Relaxed structures from a DFT study of Sc on Au's site at the 1/2⟨110⟩ 60° dislocation in Au (Fm-3m)

They can include metastable forms and reference structures, such as a clean host or a free molecule. Learned potentials proposed many of the starting structures, and made any amorphous part.

The defect in the dipole's cell (Au629Sc), relaxed in PBEsol with the first 429 atoms held:
630
Lattice="43.9403 0 -0.7218 1.2405 28.2963 0.7132 0 0 8.6613" pbc="T T T"
Au 20.598 1.246 -0.286
Au 27.482 3.318 -0.309
Au 32.586 3.256 -0.284
Au 22.343 3.484 -0.265
Au 42.462 10.467 -0.264
Au 44.093 12.923 -0.321
Au 37.706 3.279 -0.156
Au 29.203 5.614 -0.243
Au 34.266 5.583 -0.192
Au 24.117 5.735 -0.234
Au 30.933 7.942 -0.177
Au 25.957 8.037 -0.189
Au 40.888 8.031 -0.162
Au 41.219 1.049 -0.068
Au 39.33 5.637 -0.109
Au 35.922 7.942 -0.146
Au 42.842 3.41 -0.025
Au 21.354 15.452 0.074
Au 19.93 20.302 0.224
Au 3.418 10.666 0.269
Au 1.867 8.208 0.388
Au 1.799 15.387 0.369
Au 20.11 27.293 0.397
Au 0.494 5.775 0.713
Au 44.384 24.811 0.692
Au 2.457 1.239 0.805
Au 4.097 3.591 0.917
Au 23.183 1.144 1.118
Au 7.662 1.351 1.085
Au 30.035 3.273 1.136
Au 18.012 1.334 1.193
Au 12.848 1.4 1.218
Au 35.143 3.259 1.212
Au 24.919 3.391 1.15
Au 19.751 3.582 1.217
Au 31.735 5.588 1.218
Au 26.666 5.664 1.198
Au 21.545 5.822 1.233
Au 5.761 5.899 1.224
Au 43.357 8.107 1.224
Au 40.011 10.398 1.245
Au 41.647 12.837 1.196
Au 43.294 15.285 1.17
Au 38.634 0.983 1.28
Au 9.334 3.659 1.262
Au 14.542 3.7 1.284
Au 36.798 5.597 1.295
Au 16.305 5.97 1.303
Au 33.429 7.931 1.283
Au 28.44 7.978 1.257
Au 38.409 7.977 1.301
Au 23.492 8.119 1.263
Au 18.646 8.322 1.307
Au 25.274 10.454 1.323
Au 43.805 1.14 1.448
Au 40.27 3.332 1.357
Au 41.872 5.698 1.374
Au 11.007 5.981 1.366
Au 9.122 8.33 1.445
Au 13.89 8.419 1.369
Au 20.42 10.669 1.357
Au 15.572 10.831 1.417
Au 22.11 13.006 1.426
Au 10.721 10.801 1.496
Au 12.356 13.234 1.533
Au 17.24 13.196 1.471
Au 18.917 15.545 1.533
Au 4.005 22.616 1.545
Au 2.067 27.171 1.468
Au 5.866 10.718 1.619
Au 7.485 13.149 1.627
Au 9.132 15.587 1.625
Au 14.023 15.634 1.564
Au 20.619 17.889 1.6
Au 10.79 18.008 1.618
Au 15.715 18.008 1.606
Au 7.477 20.34 1.625
Au 12.456 20.394 1.639
Au 9.081 22.722 1.625
Au 5.604 24.982 1.56
Au 7.237 27.334 1.633
Au 4.296 8.295 1.67
Au 4.246 15.476 1.737
Au 5.88 17.917 1.686
Au 2.531 20.204 1.712
Au 17.445 20.357 1.665
Au 14.144 22.739 1.703
Au 19.211 22.674 1.725
Au 10.732 25.063 1.705
Au 0.971 10.565 1.813
Au 2.598 13.026 1.765
Au 0.98 17.745 1.847
Au 20.953 24.951 1.775
Au 15.841 25.058 1.786
Au 22.688 27.201 1.808
Au 12.407 27.382 1.825
Au 17.54 27.356 1.858
Au 43.414 27.073 2.108
Au 1.488 3.501 2.22
Au 3.093 5.848 2.314
Au 5.052 1.319 2.366
Au 20.598 1.246 2.601
Au 10.262 1.38 2.627
Au 27.482 3.318 2.578
Au 32.586 3.256 2.603
Au 22.343 3.484 2.622
Au 6.723 3.623 2.591
Au 29.203 5.614 2.644
Au 42.462 10.467 2.623
Au 44.093 12.923 2.566
Au 44.024 20.101 2.555
Au 15.429 1.388 2.66
Au 37.706 3.279 2.731
Au 11.938 3.695 2.737
Au 17.148 3.66 2.698
Au 34.266 5.583 2.695
Au 24.117 5.735 2.653
Au 18.942 5.908 2.709
Au 30.933 7.942 2.711
Au 35.922 7.942 2.741
Au 25.957 8.037 2.698
Au 40.888 8.031 2.725
Au 21.054 8.219 2.725
Au 41.219 1.049 2.819
Au 39.33 5.637 2.779
Au 8.383 5.939 2.796
Au 13.651 5.997 2.784
Au 11.514 8.386 2.846
Au 16.263 8.397 2.781
Au 22.843 10.556 2.78
Au 17.998 10.77 2.828
Au 42.842 3.41 2.863
Au 13.146 10.839 2.897
Au 19.678 13.114 2.891
Au 14.798 13.238 2.943
Au 1.439 22.538 2.922
Au 3.031 24.902 2.941
Au 6.713 8.3 2.967
Au 8.297 10.752 2.992
Au 9.92 13.196 3.019
Au 21.354 15.452 2.961
Au 11.576 15.624 3.033
Au 16.472 15.608 2.99
Au 18.173 17.963 3.049
Au 6.548 22.679 3.028
Au 4.653 27.264 2.984
Au 5.044 13.1 3.134
Au 6.69 15.538 3.118
Au 8.333 17.971 3.086
Au 13.252 18.023 3.052
Au 4.998 20.283 3.091
Au 19.93 20.302 3.111
Au 9.963 20.378 3.069
Au 14.952 20.387 3.098
Au 11.613 22.74 3.112
Au 8.168 25.039 3.072
Au 3.418 10.666 3.156
Au 3.428 17.845 3.199
Au 16.676 22.719 3.165
Au 18.393 25.019 3.232
Au 13.289 25.069 3.204
Au 9.827 27.364 3.191
Au 1.867 8.208 3.275
Au 1.799 15.387 3.256
Au 20.11 27.293 3.284
Au 14.975 27.384 3.3
Au 0.494 5.775 3.6
Au 44.384 24.811 3.579
Au 2.457 1.239 3.692
Au 4.097 3.591 3.804
Au 23.183 1.144 4.005
Au 7.662 1.351 3.972
Au 30.035 3.273 4.023
Au 24.919 3.391 4.037
Au 18.012 1.334 4.08
Au 12.848 1.4 4.105
Au 35.143 3.259 4.099
Au 19.751 3.582 4.104
Au 9.334 3.659 4.149
Au 31.735 5.588 4.105
Au 26.666 5.664 4.085
Au 21.545 5.822 4.12
Au 5.761 5.899 4.111
Au 28.44 7.978 4.144
Au 43.357 8.107 4.111
Au 40.011 10.398 4.132
Au 41.647 12.837 4.083
Au 43.294 15.285 4.057
Au 38.634 0.983 4.167
Au 40.27 3.332 4.244
Au 14.542 3.7 4.171
Au 36.798 5.597 4.182
Au 16.305 5.97 4.191
Au 33.429 7.931 4.17
Au 38.409 7.977 4.188
Au 23.492 8.119 4.15
Au 18.646 8.322 4.194
Au 25.274 10.454 4.21
Au 20.42 10.669 4.245
Au 43.805 1.14 4.335
Au 41.872 5.698 4.261
Au 11.007 5.981 4.253
Au 9.122 8.33 4.332
Au 13.89 8.419 4.257
Au 15.572 10.831 4.304
Au 22.11 13.006 4.313
Au 10.721 10.801 4.383
Au 12.356 13.234 4.42
Au 17.24 13.196 4.358
Au 18.917 15.545 4.42
Au 4.005 22.616 4.433
Au 5.604 24.982 4.447
Au 2.067 27.171 4.355
Au 5.866 10.718 4.506
Au 7.485 13.149 4.514
Au 9.132 15.587 4.512
Au 14.023 15.634 4.451
Au 20.619 17.889 4.487
Au 10.79 18.008 4.505
Au 15.715 18.008 4.493
Au 7.477 20.34 4.512
Au 12.456 20.394 4.526
Au 9.081 22.722 4.512
Au 7.237 27.334 4.52
Au 4.296 8.295 4.557
Au 4.246 15.476 4.624
Au 5.88 17.917 4.573
Au 2.531 20.204 4.599
Au 17.445 20.357 4.552
Au 14.144 22.739 4.59
Au 19.211 22.674 4.612
Au 10.732 25.063 4.592
Au 0.971 10.565 4.7
Au 2.598 13.026 4.652
Au 0.98 17.745 4.734
Au 20.953 24.951 4.662
Au 15.841 25.058 4.673
Au 22.688 27.201 4.695
Au 12.407 27.382 4.712
Au 17.54 27.356 4.746
Au 43.414 27.073 4.996
Au 1.488 3.501 5.107
Au 3.093 5.848 5.201
Au 5.052 1.319 5.253
Au 44.024 20.101 5.442
Au 20.598 1.246 5.488
Au 10.262 1.38 5.514
Au 15.429 1.388 5.547
Au 27.482 3.318 5.465
Au 32.586 3.256 5.49
Au 22.343 3.484 5.51
Au 6.723 3.623 5.478
Au 29.203 5.614 5.531
Au 24.117 5.735 5.54
Au 42.462 10.467 5.51
Au 44.093 12.923 5.453
Au 37.706 3.279 5.618
Au 11.938 3.695 5.624
Au 17.148 3.66 5.586
Au 34.266 5.583 5.582
Au 18.942 5.908 5.596
Au 30.933 7.942 5.598
Au 35.922 7.942 5.628
Au 25.957 8.037 5.586
Au 40.888 8.031 5.612
Au 21.054 8.219 5.612
Au 41.219 1.049 5.706
Au 39.33 5.637 5.666
Au 8.383 5.94 5.683
Au 13.651 5.997 5.671
Au 11.514 8.386 5.733
Au 16.263 8.397 5.668
Au 22.843 10.556 5.667
Au 17.998 10.77 5.715
Au 42.842 3.41 5.75
Au 13.145 10.839 5.784
Au 19.678 13.114 5.778
Au 14.798 13.238 5.83
Au 21.354 15.452 5.848
Au 1.439 22.538 5.809
Au 3.031 24.902 5.828
Au 6.713 8.3 5.855
Au 8.297 10.752 5.879
Au 9.92 13.196 5.906
Au 11.576 15.624 5.92
Au 16.472 15.608 5.877
Au 13.252 18.023 5.939
Au 18.173 17.963 5.936
Au 6.548 22.679 5.916
Au 4.653 27.264 5.871
Au 3.418 10.666 6.043
Au 5.044 13.1 6.021
Au 6.69 15.538 6.005
Au 8.333 17.971 5.973
Au 4.998 20.283 5.978
Au 19.93 20.302 5.998
Au 9.963 20.378 5.956
Au 14.952 20.387 5.985
Au 11.613 22.74 5.999
Au 8.168 25.039 5.959
Au 1.799 15.387 6.143
Au 3.428 17.845 6.086
Au 16.676 22.719 6.052
Au 18.393 25.019 6.119
Au 13.289 25.069 6.091
Au 9.827 27.364 6.078
Au 1.867 8.208 6.162
Au 20.11 27.293 6.171
Au 14.975 27.384 6.187
Au 0.494 5.775 6.487
Au 44.384 24.811 6.466
Au 2.457 1.239 6.579
Au 4.097 3.591 6.692
Au 23.183 1.144 6.893
Au 7.662 1.351 6.859
Au 30.035 3.273 6.91
Au 24.919 3.391 6.925
Au 43.294 15.285 6.944
Au 18.012 1.334 6.968
Au 12.848 1.4 6.992
Au 35.143 3.259 6.987
Au 19.751 3.582 6.991
Au 9.334 3.659 7.037
Au 31.735 5.588 6.992
Au 26.666 5.664 6.973
Au 21.545 5.822 7.007
Au 5.761 5.899 6.998
Au 28.44 7.978 7.031
Au 23.492 8.119 7.038
Au 43.357 8.107 6.999
Au 40.011 10.398 7.019
Au 41.647 12.837 6.971
Au 38.634 0.983 7.053
Au 40.27 3.332 7.131
Au 14.542 3.7 7.058
Au 36.798 5.597 7.069
Au 41.872 5.698 7.149
Au 11.007 5.981 7.14
Au 16.305 5.97 7.078
Au 33.429 7.931 7.057
Au 38.409 7.977 7.075
Au 18.646 8.322 7.081
Au 13.89 8.419 7.144
Au 25.274 10.454 7.098
Au 20.42 10.669 7.131
Au 43.805 1.14 7.223
Au 9.122 8.33 7.219
Au 15.572 10.831 7.191
Au 22.11 13.006 7.2
Au 17.24 13.196 7.245
Au 2.067 27.171 7.242
Au 10.721 10.801 7.27
Au 12.356 13.234 7.307
Au 18.917 15.545 7.307
Au 14.023 15.634 7.338
Au 4.005 22.616 7.32
Au 5.604 24.982 7.334
Au 4.296 8.295 7.444
Au 5.866 10.718 7.393
Au 7.485 13.149 7.402
Au 9.132 15.587 7.399
Au 20.619 17.889 7.374
Au 10.79 18.008 7.392
Au 15.715 18.008 7.38
Au 7.477 20.34 7.399
Au 12.456 20.394 7.413
Au 17.445 20.357 7.439
Au 9.081 22.722 7.399
Au 7.237 27.334 7.407
Au 2.598 13.026 7.539
Au 4.246 15.476 7.511
Au 5.88 17.917 7.461
Au 2.531 20.204 7.486
Au 14.144 22.739 7.477
Au 19.211 22.674 7.499
Au 20.953 24.951 7.549
Au 10.732 25.063 7.479
Au 0.971 10.565 7.586
Au 0.98 17.745 7.621
Au 15.841 25.058 7.56
Au 22.688 27.201 7.582
Au 12.407 27.382 7.599
Au 17.54 27.356 7.633
Au 43.414 27.073 7.883
Au 1.488 3.502 7.994
Au 5.052 1.319 8.14
Au 3.093 5.848 8.088
Au 44.024 20.101 8.33
Au 10.262 1.38 8.401
Au 15.429 1.388 8.434
Au 6.723 3.623 8.365
Au 11.938 3.695 8.511
Au 17.148 3.66 8.472
Au 18.942 5.908 8.483
Au 21.054 8.219 8.499
Au 8.383 5.939 8.569
Au 13.651 5.997 8.558
Au 11.514 8.386 8.62
Au 16.263 8.397 8.555
Au 22.843 10.556 8.554
Au 17.998 10.77 8.602
Au 6.713 8.3 8.741
Au 13.146 10.839 8.671
Au 19.678 13.114 8.665
Au 14.798 13.238 8.717
Au 1.439 22.538 8.695
Au 3.031 24.902 8.715
Au 8.297 10.752 8.766
Au 9.92 13.196 8.793
Au 11.576 15.624 8.807
Au 16.472 15.608 8.764
Au 13.252 18.023 8.826
Au 18.173 17.963 8.823
Au 9.963 20.378 8.843
Au 6.548 22.679 8.802
Au 8.168 25.039 8.846
Au 4.653 27.264 8.757
Au 5.044 13.1 8.908
Au 6.69 15.538 8.892
Au 8.333 17.971 8.86
Au 4.998 20.283 8.865
Au 14.952 20.387 8.872
Au 11.613 22.74 8.886
Au 16.676 22.719 8.939
Au 3.428 17.845 8.973
Au 18.393 25.019 9.006
Au 13.289 25.069 8.977
Au 9.827 27.364 8.965
Au 14.975 27.384 9.074
Au 30.897 0.947 -0.376
Au 25.761 1.047 -0.359
Au 36.049 0.959 -0.275
Au 37.558 10.347 -0.157
Au 39.202 12.779 -0.186
Au 40.847 15.214 -0.2
Au 42.471 17.645 -0.219
Au 32.637 10.305 -0.128
Au 27.721 10.374 -0.125
Au 29.424 12.728 -0.065
Au 34.317 12.701 -0.105
Au 35.97 15.125 -0.089
Au 37.595 17.566 -0.06
Au 24.542 12.892 -0.036
Au 31.098 15.103 -0.019
Au 26.217 15.223 0.033
Au 32.744 17.511 0.03
Au 39.179 20.018 -0.033
Au 27.889 17.561 0.097
Au 23.048 17.788 0.142
Au 29.609 19.926 0.141
Au 34.37 19.929 0.083
Au 37.49 22.374 0.124
Au 24.826 20.128 0.202
Au 32.253 22.338 0.151
Au 26.949 22.428 0.212
Au 33.952 24.644 0.196
Au 28.734 24.669 0.215
Au 21.762 22.611 0.272
Au 39.151 24.694 0.319
Au 23.532 24.862 0.303
Au 30.442 26.947 0.265
Au 35.622 26.948 0.295
Au 25.275 27.096 0.323
Au 40.82 26.999 0.543
Au 42.774 22.469 0.578
Au 33.469 0.942 1.096
Au 28.328 0.985 1.062
Au 30.176 10.325 1.317
Au 35.101 10.31 1.305
Au 36.761 12.731 1.304
Au 38.407 15.166 1.305
Au 40.026 17.597 1.316
Au 41.602 20.02 1.266
Au 31.87 12.697 1.361
Au 26.98 12.793 1.392
Au 33.539 15.079 1.401
Au 35.172 17.514 1.438
Au 28.657 15.14 1.453
Au 23.785 15.338 1.498
Au 30.318 17.503 1.516
Au 31.993 19.919 1.528
Au 36.788 19.983 1.497
Au 25.469 17.671 1.566
Au 27.211 20.016 1.632
Au 34.888 22.342 1.566
Au 29.567 22.365 1.615
Au 22.383 20.226 1.655
Au 40.114 22.418 1.679
Au 24.33 22.525 1.693
Au 31.324 24.65 1.651
Au 36.545 24.663 1.66
Au 26.124 24.758 1.704
Au 33.026 26.931 1.707
Au 27.858 27.004 1.73
Au 38.211 26.968 1.828
Au 41.775 24.727 1.985
Au 30.898 0.944 2.511
Au 25.761 1.049 2.53
Au 36.046 0.957 2.612
Au 37.558 10.346 2.73
Au 39.203 12.777 2.701
Au 40.848 15.213 2.687
Au 42.474 17.646 2.667
Au 32.637 10.304 2.759
Au 27.719 10.374 2.762
Au 29.423 12.727 2.822
Au 34.321 12.681 2.784
Au 35.973 15.118 2.8
Au 37.596 17.564 2.827
Au 24.542 12.891 2.85
Au 31.099 15.096 2.872
Au 26.219 15.225 2.919
Au 32.749 17.494 2.92
Au 39.207 20.017 2.852
Au 27.891 17.567 2.985
Au 23.049 17.786 3.03
Au 29.616 19.941 3.027
Au 34.369 19.938 2.971
Au 32.223 22.341 3.025
Au 37.502 22.377 3.011
Au 24.794 20.125 3.088
Au 26.93 22.435 3.102
Au 33.934 24.633 3.078
Au 28.723 24.677 3.109
Au 21.757 22.609 3.16
Au 39.155 24.696 3.205
Au 23.531 24.861 3.191
Au 35.612 26.942 3.183
Au 30.429 26.966 3.153
Au 25.275 27.096 3.212
Au 40.821 26.999 3.43
Au 42.777 22.469 3.466
Au 33.467 0.942 3.984
Au 28.328 0.982 3.957
Au 30.176 10.324 4.205
Au 35.101 10.307 4.198
Au 31.87 12.695 4.25
Au 36.761 12.731 4.193
Au 38.407 15.167 4.193
Au 40.026 17.598 4.202
Au 41.605 20.021 4.165
Au 26.98 12.794 4.279
Au 28.657 15.142 4.341
Au 33.538 15.086 4.279
Au 35.17 17.519 4.321
Au 23.786 15.337 4.385
Au 30.32 17.504 4.393
Au 36.787 19.982 4.358
Au 34.891 22.344 4.441
Au 25.469 17.671 4.455
Au 31.986 19.926 4.468
Au 27.207 20.015 4.49
Au 29.568 22.367 4.501
Au 31.324 24.651 4.52
Au 36.549 24.663 4.545
Au 22.384 20.228 4.555
Au 40.111 22.416 4.567
Au 24.334 22.526 4.581
Au 26.127 24.757 4.597
Au 33.025 26.93 4.597
Au 27.859 27.001 4.62
Au 38.213 26.968 4.715
Au 41.773 24.726 4.872
Au 30.897 0.947 5.398
Au 25.762 1.046 5.416
Au 36.05 0.959 5.499
Au 32.638 10.304 5.647
Au 37.558 10.347 5.617
Au 27.721 10.374 5.648
Au 39.203 12.779 5.589
Au 40.847 15.214 5.574
Au 42.472 17.645 5.555
Au 29.423 12.729 5.709
Au 34.317 12.7 5.669
Au 24.541 12.892 5.737
Au 35.97 15.125 5.686
Au 37.595 17.566 5.713
Au 39.179 20.018 5.742
Au 31.097 15.101 5.761
Au 26.218 15.223 5.807
Au 32.742 17.514 5.813
Au 27.891 17.563 5.872
Au 23.048 17.788 5.918
Au 29.605 19.93 5.911
Au 34.37 19.94 5.859
Au 32.257 22.342 5.899
Au 37.488 22.375 5.901
Au 24.826 20.128 5.975
Au 26.955 22.428 5.994
Au 21.763 22.612 6.047
Au 33.954 24.644 5.962
Au 28.736 24.665 6.008
Au 30.442 26.946 6.041
Au 39.15 24.693 6.093
Au 23.533 24.862 6.078
Au 35.623 26.948 6.071
Au 25.275 27.095 6.099
Au 40.819 26.998 6.317
Au 42.774 22.467 6.352
Au 28.332 0.978 6.84
Au 33.468 0.945 6.871
Au 41.595 20.02 7.046
Au 30.176 10.326 7.091
Au 35.1 10.315 7.082
Au 31.871 12.698 7.136
Au 36.761 12.732 7.079
Au 38.406 15.169 7.079
Au 40.025 17.597 7.089
Au 26.976 12.788 7.166
Au 28.653 15.135 7.228
Au 33.534 15.099 7.17
Au 35.173 17.523 7.208
Au 23.785 15.338 7.272
Au 30.326 17.532 7.287
Au 25.469 17.671 7.34
Sc 31.985 19.937 7.324
Au 36.768 19.988 7.259
Au 34.848 22.337 7.34
Au 27.227 20.013 7.393
Au 22.394 20.228 7.436
Au 29.665 22.343 7.388
Au 31.357 24.643 7.416
Au 36.54 24.653 7.433
Au 40.111 22.416 7.454
Au 24.339 22.525 7.467
Au 26.131 24.756 7.481
Au 33.032 26.936 7.483
Au 27.862 27.002 7.505
Au 38.212 26.965 7.602
Au 41.772 24.726 7.758
